DFT results

Crystal  System  Functional  Remark  Result
Zr at the Σ9 symmetric tilt grain boundary with [1-10] tilt axis and (221) habit plane in fcc Cu  0.77 nm² per solute atom  RPBE  only its sign in r2SCAN was checked against measurements  solute-induced change in the work of separation per solute atom in the Rice-Wang model, solute staying where cleavage leaves it (negative = embrittling) 0.67 eV
interstitial nitrogen at the coincidence boundary between NiAl(110) and the Si-terminated (111) surface of 3C-SiC  1 solute per 1.16 nm², 10:14 surface unit cell match, twist angle 10.9°, SiC strain 1.4% and -0.6%  r²SCAN  this method missed its lab check; an idealized interface, with no sites tried inside the SiC  Rice-Wang change in cleavage work per impurity atom (negative when embrittling), impurity left on the NiAl side of the cleaved interface 1.17 eV; areal change in work of separation caused by the solute (negative if embrittling), solute on the NiAl fracture surface 0.16 J m-2
N at the W(001)/TiN(001) coincidence interface  1 solute per 0.80 nm², 8:9 surface unit cell match, twist angle 45°, TiN strain -0.2% and -0.2%  RPBE  the same calculation in r2SCAN missed its lab check; an idealized interface, with no sites tried inside the TiN  Rice-Wang strengthening energy per solute atom (positive = strengthening, negative = embrittling), solute remaining on the W surface -0.77 eV
interstitial F at the metastable form of the Σ5 (310)[001] symmetric tilt grain boundary in θ-CuAl2  0.91 nm² per solute atom  r²SCAN  not checked against measurements  solute-induced change in the work of separation per solute atom in the Rice-Wang model, solute staying where cleavage leaves it (negative = embrittling) -0.34 eV; change in work of separation per unit area (solute left in its as-cleaved position) -0.06 J m-2; ΔEFS, interstitial solute from bulk CuAl2 to the cleaved surface, solute not relocated after cleavage (negative if bound) -1.12 eV
B at the coincidence-site interface formed by joining Cu(111) to Ru(0001)  Γ = 1/0.72 atoms/nm², 13:12 interface supercell, twisted by 16.1°, Ru lattice strained -2.7% and -2.7%  r²SCAN  this method missed its lab check; an idealized interface, with no sites tried inside the Ru; the conductor would break within itself first  Rice-Wang strengthening energy per solute atom (positive = strengthening, negative = embrittling), solute remaining on the Cu surface 1.36 eV; ΔW_sep (solute on the Cu fracture surface) 0.30 J m-2
N interstitial at the coincidence-site-lattice interface between B20 CoSi(001) and Ti-terminated TiN(111)  1 solute per 1.15 nm², 6:15 surface unit cell match, twist angle 0°, TiN strain 1.5% and -2.4%  GGA-PBEsol  the same calculation in r2SCAN missed its lab check; an idealized interface, with no sites tried inside the TiN; the interface was relaxed in a higher electronic state; the conductor would break within itself first  Rice-Wang change in cleavage work per impurity atom (negative when embrittling), impurity left on the TiN side of the cleaved interface -1.74 eV
interfacial Co in the Ru(0001)/N-TiN(111) coincidence interface (N-terminated TiN)  1 solute per 1.01 nm², 16:13 surface unit cell match, twist angle 13.9°, TiN strain 0.3% and 0.3%  GGA-PBEsol  the same calculation in r2SCAN missed its lab check; an idealized interface, with no sites tried inside the TiN  Rice-Wang strengthening energy per solute atom (positive = strengthening, negative = embrittling), solute remaining on the Ru surface 0.07 eV
Ta at the Σ11 (332)[1-10] STGB in bcc Mo  0.93 nm² per solute atom  RPBE  only its sign in r2SCAN was checked against measurements  solute-induced change in the work of separation per solute atom in the Rice-Wang model, solute staying where cleavage leaves it (negative = embrittling) 0.28 eV